{"formula": "Mn on W's site in free-standing monolayer 2H-WSe2", "xc": "r2SCAN+rVV10", "remark": "a lower bound, as the guest's own compounds aren't counted; not checked against measurements", "zero-charge defect formation energy, tungsten-rich growth conditions, α phase of manganese as reference [eV]": 1.37, "zero-charge defect formation energy, selenium-rich growth conditions, α phase of manganese as reference [eV]": -0.26}
{"formula": "the product complex of the gas-phase ligand exchange AlH(CH3)2 + Al(C2H5)3 → AlH(C2H5)(CH3) + Al(C2H5)2(CH3)", "case": "singlet", "xc": "ωB97M-V//ωB97X-D3(BJ)", "remark": "not checked against measurements", "298 K enthalpy referenced to the isolated reactants [kJ mol⁻¹]": -115.0}
{"formula": "bare Si(100), with buckled dimers (p(2×2))", "case": "C atom (bonded to H and 2 C, and to Si of the surface; one of 2 alike) of intact adsorbed MgCp2, coverage 0.85 per nm²", "xc": "PBEsol ΔSCF on r2SCAN+rVV10 geometries", "remark": "not checked against measurements; partly dissociated, with a bond stretched by over 18%", "ΔEB(C 1s) relative to C bound to H, 2 C and Mg in the free Mg(C5H5)2 molecule [eV]": -0.19}
{"formula": "amorphous Ga-Zn oxide (Ga:Zn = 2:1)", "case": "O atom (bonded to 2 Ga and 1 Zn; 3.72 Å from the defect) at an O vacancy holding two H (charge 0; as two H on metals; the missing O was bonded to 3 Ga; nearest metals Ga at 1.9 Å, Ga at 2.0 Å, Ga at 2.4 Å, Ga at 3.3 Å and Ga at 3.4 Å)", "xc": "r2SCAN", "remark": "such values missed their lab check; a learned potential made the glass", "¹⁷O quadrupolar coupling constant C_Q [MHz]": 6.41, "ηQ": 0.16}
{"formula": "diamond(100)-(2×1), with one H on each dimer atom", "case": "surface C atom (bonded to H and 3 C; level with the surface's top heavy atom; one of 16 alike)", "xc": "r2SCAN on r2SCAN+rVV10 geometries", "net Bader charge of the carbon atom in the ground state [e]": -0.01, "Bader charge on C in the core-hole state, including the charge of the hole [e]": -0.98}
{"formula": "SiGe (F-43m) with P on 3.12% of the Si sites (7.3×10²⁰ cm⁻³)", "case": "ordered alloy, periodic array of neutral dopants, at the undoped r2SCAN lattice", "xc": "r2SCAN", "remark": "not checked against measurements", "mean linear strain ε_lin if the fixed-cell constraint were released [%]": -0.068, "dopant lattice expansion coefficient β = (Δa/a)/N [Å^3]": -0.92, "theoretical strain-induced band-gap shift (dopant lattice strain only) [eV]": -0.003}
{"formula": "gaseous NMe2", "case": "name: dimethylaminyl radical", "xc": "binary-encounter-Bethe (BEB) theory on Hartree-Fock orbitals with an ωB97M-V threshold", "remark": "not checked against measurements; its ionization threshold is unsure", "electron ionization (EI) cross-section peak energy [eV]": 79}
{"formula": "dissociation of adsorbed PH3 into PH2* and H* on Al-terminated θ-CuAl2(001)", "xc": "RPBE//rev-vdW-DF2", "activation barrier relative to the adsorbed reactant [eV]": 0.61, "ETS − E(gas-phase reactant) [eV]": 0.44}